vdW-DF-cx run on Cd4Zr3ScBi4 (space group I-42m) (remark: doubtful: it includes the strain energy of another functional's geometry) finished: energy of mixing from CdScBi and CdZrBi in the P4/nmm structure = 14.84 meV/atom